Simulation summary

ordered NbTe₀.₇₅S₀.₂₅Se, 2D sheet, +1.6% uniaxial strain along a shortest lattice vector
functional: LDA
avg. NN distance rNN: 2.564 angstrom
out-of-plane distance between the outermost atoms: 3.538 angstrom
minimum distance from Se to its nearest neighbors: 2.552 angstrom
longest Se bond length in the first coordination shell: 2.591 angstrom
resulting in-plane strain in the transverse direction: -0.152 %

rhombohedral perovskite caesium germanium chloride, +1.5% uniaxial strain along [1-100], other dimensions held
functional: PBE
avg. NN distance rNN: 2.701 angstrom
minimum distance from Cs to its nearest neighbors: 3.881 angstrom
longest Cs bond length in the first coordination shell: 3.998 angstrom

Sn2ZrPtS4Se4, sheet, +3% uniaxial strain in its plane, at right angles to a shortest lattice vector, other dimensions held
functional: r2SCAN
avg. NN distance rNN: 2.545 angstrom
out-of-plane distance between the outermost atoms: 3.238 angstrom
minimum distance from Se to its nearest neighbors: 2.537 angstrom
longest Se bond length in the first coordination shell: 2.724 angstrom

ordered TiS₀.₅Se₁.₅, 2D sheet, on the lattice of Sn2SSe3
functional: PBE
avg. NN distance rNN: 2.485 angstrom
out-of-plane distance between the outermost atoms: 2.883 angstrom
average distance from the Ti site to its 6 nearest neighbors: 2.606 angstrom

TiAu₂ [I4/mmm], on the lattice of ScAu2
functional: PBEsol
avg. NN distance rNN: 2.864 angstrom
average distance from the Ti site to its 10 nearest neighbors: 2.874 angstrom

molybdenum(IV) telluride (MoTe₂), 2D sheet
functional: PBE
avg. NN distance rNN: 2.741 angstrom
out-of-plane distance between the outermost atoms: 4.127 angstrom
cell parameter a: 3.447 angstrom
b-axis length: 6.367 angstrom
average distance from the Mo site to its 8 nearest neighbors: 2.797 angstrom

ordered W₀.₂₅Mo₀.₇₅S₂ [P6̄m2], +2% biaxial strain in the (0001) plane, other dimensions held
functional: PBE+D3(BJ)
avg. NN distance rNN: 2.416 angstrom
minimum distance from S to its nearest neighbors: 2.414 angstrom
longest S bond length in the first coordination shell: 2.421 angstrom

NbMoN₂ [Pmm2], on the lattice of WMoN2
functional: PBE
avg. NN distance rNN: 2.195 angstrom
average distance from the Nb site to its 6 nearest neighbors: 2.200 angstrom

Al4SbPAs2 [Pm], -3% biaxial strain in the (001) plane, other dimensions held
functional: PBEsol
avg. NN distance rNN: 2.404 angstrom
minimum distance from Sb to its nearest neighbors: 2.539 angstrom
longest Sb bond length in the first coordination shell: 2.578 angstrom

Mn2SiGe [P21], +2.25% shear strain between [100] and [010]
functional: PBE
avg. NN distance rNN: 2.328 angstrom
minimum distance from Mn to its nearest neighbors: 2.284 angstrom
longest Mn bond length in the first coordination shell: 2.899 angstrom

ScCu3Se3 [R-3], +3% biaxial strain in the (0001) plane, other dimensions held
functional: r2SCAN
avg. NN distance rNN: 2.471 angstrom
minimum distance from Sc to its nearest neighbors: 2.764 angstrom
longest Sc bond length in the first coordination shell: 2.791 angstrom

Sn₃TeSSe₄ [Cm], on the lattice of Pt3TeSSe4
functional: PBEsol
avg. NN distance rNN: 2.612 angstrom
average distance from the Sn site to its 6 nearest neighbors: 2.667 angstrom

CsSr₂AsCl₂ [P6̄m2], +2.25% shear strain between [0001] and [1-100]
functional: PBEsol
avg. NN distance rNN: 3.149 angstrom
minimum distance from Cs to its nearest neighbors: 3.354 angstrom
longest Cs bond length in the first coordination shell: 3.433 angstrom

VPbPCl, 2D sheet, on the lattice of TaPbPCl
functional: PBE
avg. NN distance rNN: 2.498 angstrom
out-of-plane distance between the outermost atoms: 5.676 angstrom
average distance from the V site to its 6 nearest neighbors: 2.438 angstrom

InAlN2 [P3m1], +3% uniaxial strain along [0001], other dimensions held
functional: PBEsol
avg. NN distance rNN: 1.996 angstrom
minimum distance from Al to its nearest neighbors: 1.899 angstrom
longest Al bond length in the first coordination shell: 2.002 angstrom

Pb₄SnS₅ [I4/mmm], on the lattice of Pb4SnSe5
functional: PBEsol
avg. NN distance rNN: 2.966 angstrom
average distance from the S site to its 6 nearest neighbors: 3.036 angstrom

HfSn₂GeO₈ [Cmm2], +3% uniaxial strain along [100], other dimensions held
functional: LDA
avg. NN distance rNN: 1.983 angstrom
minimum distance from Ge to its nearest neighbors: 1.901 angstrom
longest Ge bond length in the first coordination shell: 1.966 angstrom

Na₂ZrWS₄ [P6̄m2], +1.5% biaxial strain in the (11-20) plane, other dimensions held
functional: PBE
avg. NN distance rNN: 2.610 angstrom
minimum distance from Zr to its nearest neighbors: 2.615 angstrom
longest Zr bond length in the first coordination shell: 2.625 angstrom

ordered In₀.₂₅Al₀.₇₅P₀.₅As₀.₅ [Pmm2], +1.6% uniaxial strain along [100], other dimensions held
functional: r2SCAN
avg. NN distance rNN: 2.440 angstrom
minimum distance from As to its nearest neighbors: 2.451 angstrom
longest As bond length in the first coordination shell: 2.611 angstrom

WMo3Te8 [Imm2], -1.5% biaxial strain in the (010) plane, other dimensions held
functional: rev-vdW-DF2
avg. NN distance rNN: 2.722 angstrom
minimum distance from Te to its nearest neighbors: 2.721 angstrom
longest Te bond length in the first coordination shell: 2.727 angstrom

germanium(II) selenide (GeSe), 2D sheet, +3% biaxial strain in its plane
functional: PBEsol
avg. NN distance rNN: 2.498 angstrom
out-of-plane distance between the outermost atoms: 2.582 angstrom
minimum distance from Se to its nearest neighbors: 2.498 angstrom
longest Se bond length in the first coordination shell: 2.684 angstrom

Nb₂NPO [P2/m], on the lattice of V2NPO
functional: PBEsol
avg. NN distance rNN: 2.040 angstrom
average distance from the Nb site to its 4 nearest neighbors: 1.973 angstrom

ordered In₀.₇₅Ga₀.₂₅Te [P3m1], on the lattice of In3GaSe4
functional: PBE+D3(BJ)
avg. NN distance rNN: 2.666 angstrom
average distance from the Te site to its 3 nearest neighbors: 2.728 angstrom

CuFeSeTe [Pmm2], +1.6% biaxial strain in the (001) plane, other dimensions held
functional: rev-vdW-DF2
avg. NN distance rNN: 2.468 angstrom
minimum distance from Se to its nearest neighbors: 2.424 angstrom
longest Se bond length in the first coordination shell: 2.432 angstrom